r²SCAN+SOC run on Ir2Ti3V6Zr [R3m] finished: density of states within about 0.4 eV of the Fermi energy = 0.695 states/eV per atom, enthalpy of mixing ΔH_mix from the R-3m end members Zr2V3Ir and Ti2V3Ir = 7.103 meV/atom
PET-OMat-S (machine-learned potential) run on zinc blende beryllium selenide finished: cell volume per atom = 17.4 A^3/atom
DFT-HSE06 run on InLaOSe2 (101) surface [P4/nmm], thickness t = 7.8 Å finished: theoretical band gap = 2.31 eV
LAK run on Co3MoSi4 [R3] finished: density of states within about 0.4 eV of the Fermi energy = 0.651 states/eV per atom
DFT-HSE06 run on MnFe2Ni2 [R-3m], (0001) surface, 4.0 Å film (remark: doubtful: the cells may be in different spin or electronic states, so their differences needn't come from the stated change) finished: magnetization M = 2.54 μ_B/atom
DFT-HSE06 run on Ba3O9PbZr2 [P-3m1], Bi replacing Zr, 1 of 6 replaced finished: theoretical largest energy gap near the Fermi level = 2.124 eV, theoretical energy gap between occupied and unoccupied states = 0.000 eV
HSE06+D3 run on alpha-ZrI2 [P21/m], sheet, 1 layer finished: E_vac − E_VBM = 4.45 eV
DFT-r2SCAN run on Pd3Pt [I4/mmm], neutral H interstitial, 32 atoms per supercell finished: largest host-atom relaxation distance = 0.045 Å
vdW-DF3-opt2 run on BrF6HgP [P1], sheet, 1 layer thick (remark: doubtful: it includes the strain energy of another functional's geometry) finished: formation energy per atom = -2.04 eV atom⁻¹
DFT-PBEsol run on InGaPSb [P3m1], (11-20) surface, 6.3 Å film finished: average nearest-neighbour interatomic distance = 2.490 Å, geometric slab thickness excluding atomic radii = 5.122 Å, minimum atomic pair distance r_min = 2.343 Å
HSE12s run on Ta5Cu4Ge4 [I4/m], (101) surface, 3.4 Å film finished: density of states within about 0.2 eV of the Fermi energy = 0.533 states/eV per atom
HSE03 run on IrO2 (iridium dioxide) [P4_2/mnm], Cu replacing Ir, 1 of 16 replaced (remark: doubtful: the run may have ended in a false, metastable or unconverged electronic or spin state) finished: M_tot per cell = 2.403 μB
PET-OMat-S (machine-learned potential) run on Ag2GaInSr [Imm2] finished: cell volume per atom = 24.3 A^3/atom
SevenNet-l3i5 (machine-learned potential) run on Al4Co3 [R3m] finished: elastic modulus C44 = 43.18 GPa, Poisson's ratio (Voigt–Reuss–Hill average) = 0.367, longitudinal sound velocity vl (polycrystalline) = 6.311 km s⁻¹, aggregate shear-wave velocity VS = 2.893 km s⁻¹, Debye temperature from elastic constants = 408.7 K
DFT-HSE06 run on Al2AsIn2P3 [P3m1], neutral In-site vacancy (site 2 of 2), 32 atoms per supercell (remark: doubtful: the moment doesn't fit the electron count, so bands are partly filled on this k-mesh) finished: theoretical largest energy gap near the Fermi level = 1.241 eV, theoretical energy gap between occupied and unoccupied states = 0.000 eV, M_tot per cell = 1.5 μB, max. atomic spin moment ms = 0.338 μB
DFT-HSE06 run on Cl6CsLiSn (11-20) surface [P312], thickness t = 9.8 Å finished: E_surf = 0.18 J/m²